Simulation summary

InWO3 (space group Pm-3m); PET-OMat-S (machine-learned potential) (remark: without LO-TO splitting); highest zone-center phonon frequency 497 cm-1
ordered Ga0.5Al0.5As0.5Sb0.5 (space group P3m1); PET-MAD-S 1.6 (machine-learned potential) (remark: without LO-TO splitting); highest zone-center phonon frequency 356 cm-1
Ta3V3Sb2 (space group Pmm2); PET-OMat-S (machine-learned potential) (remark: without LO-TO splitting); highest zone-center phonon frequency 250 cm-1
SnSSe, sheet; GGA-PBEsol (remark: without LO-TO splitting); highest zone-center phonon frequency 340 cm-1
TiCo2Al2 (space group I4/mmm); PET-OMat-S (machine-learned potential) (remark: without LO-TO splitting); highest zone-center phonon frequency 319 cm-1
Na2YAuF6 (space group Fm-3m); GGA-PBE (remark: without LO-TO splitting); highest zone-center phonon frequency 516 cm-1
Zn2HfPbO6 (space group R3); SevenNet-l3i5+D3(BJ) (machine-learned potential) (remark: without LO-TO splitting); highest zone-center phonon frequency 676 cm-1
hcp Hf; PET-OMat-S (machine-learned potential) (remark: without LO-TO splitting); highest zone-center phonon frequency 97 cm-1